Q: What does CHGNet 0.3.0 (machine-learned potential) give for face-centered cubic Ir?
A: The bulk modulus B is 350 GPa.
Measurements on it find a bulk modulus of 355 GPa (fcc).

Q: What does LDA give for KMgSb [P4/nmm] (remark: doubtful; without LO-TO splitting)?
A: The maximum zone-center phonon frequency (no LO-TO splitting) is 302 cm^-1.

Task: estimate the r2SCAN result for Hf₂Nb₂Mo₂C₅ [Cm] (biaxially strained by +1.6% in the (001) plane).
Answer: longest Nb–neighbour distance in the first coordination sphere 2.329 Å and out-of-plane strain ε_⊥ for the (001) orientation -0.927 %

Task: estimate the PBEsol result for InGa₂As₃ [I4̄m2] (biaxially strained by +2.4% in the (001) plane).
Answer: lowest zone-center optical phonon frequency (negative if imaginary) 56.48 cm^-1

Task: estimate the PBEsol result for Hg4Cr2As3I3 [Pm] (+1.5% biaxial strain in the (100) plane).
Answer: electronic DOS in a window of about ±0.4 eV centered on the Fermi energy 0.240 states/eV per atom, degree of spin polarisation around E_F 68.60 %, maximum site-projected spin moment 3.767 μB, energy relative to the unstrained structure 1.340 meV per atom and mean biaxial stress (tension positive) 0.572 GPa

Q: What does PBE give for Mg2AsCl [R3m] (+0.75% uniaxial strain along [0001])?
A: The energy relative to the unstrained structure is 0.082 meV per atom and the uniaxial normal stress (compression negative) is 0.147 GPa.

Q: What does PBEsol give for chalcopyrite LiInTe₂ (biaxially strained by +1.5% in the (001) plane)?
A: The energy relative to the unstrained structure is 1.115 meV per atom and the mean biaxial stress (tension positive) is 0.362 GPa.

Q: What does PBE give for NbSiC2 [R3m]?
A: The a is 3.207 Å, the lattice parameter c is 16.71 Å, the theoretical density is 4.855 g/cm³, the average distance from each atom to its closest neighbor is 1.967 Å, the shortest C nearest-neighbour distance is 1.928 Å and the longest C–neighbour distance in the first coordination sphere is 2.056 Å.

Task: estimate the revPBE result for CoRh [Cmcm] (remark: not the ground state).
Answer: net spin moment 1.15 Bohr magnetons per atom

Q: What does PBE+D3(BJ) give for ZrS₂ [P3̄m1] (biaxially strained by -1.5% in the (0001) plane)?
A: The electron band mass is 0.49 m0.

Task: estimate the HSE06 result for delafossite CuInO₂ (uniaxial strain ∥ [0001]: -3%).
Answer: calculated energy gap 1.68 eV

Task: estimate the PBEsol result for NaMgVO₄ [Cmcm] (uniaxial strain ∥ [001]: +2%).
Answer: longest V–neighbour distance in the first coordination sphere 1.749 Å and average lateral strain -0.445 %